PBE gives Sn2PbSi (space group R3m) a density of states within about 0.2 eV of the Fermi energy of 0.178 states/eV per atom and a mean magnitude of the group velocity on the Fermi surface of 5.762 10⁵ m/s.
PBE gives Ga2AlAs2Sb (space group I-4m2) (+0.5% biaxial strain in the (001) plane) a volume of 25.9 Å³ per atom.
revTPSS gives HfTi2V2N5 (space group R-3m, no. 166) (remark: doubtful: it includes the strain energy of another functional's geometry) a ΔH_f of -1.49 eV per atom.
PBEsol predicts that TiNbMo2 (space group Imm2) (+0.8% uniaxial strain along [100]) has a volume of 15.9 Å³ per atom.
PBE gives Co3Pt3Fe2 (space group R3m, no. 160) a ΔH_f of 0.01 eV per atom.
PBE+U predicts that AgCdNiF6 (space group P-31c, no. 163) has a ΔH_f of -2.04 eV per atom.
PET-MAD-S 1.6 (machine-learned potential) gives Ga4SbP3 (space group P-43m, no. 215) a volume of 22.2 Å³ per atom.
PBEsol predicts that TaSbV2O10 (space group P4) has an effective mass of electrons of 1.19 m_0.
PBEsol+D3 predicts that Cd4Zn2S5Te (space group P3m1, no. 156) has a volume of 23.9 Å³ per atom.
PBE predicts that a nanosheet of TaWS2Se2 (+1.6% in-plane uniaxial strain perpendicular to the shortest lattice vector) (remark: doubtful) has an electron work function of 5.54 eV.
PBE gives Cs2MnSnTe4 (space group Fddd) (+1.2% uniaxial strain along [010]) a total magnetic moment per atom of 0.62 μ_B/atom.
PBE predicts that Sc2YN3 (space group Immm, no. 71) has a bulk modulus B_0 of 181 GPa.